Simulation summary

Calculations on Ta3N5 (space group Cmcm) with HSE06@PBE yield a computed band-gap energy of 2.42 eV.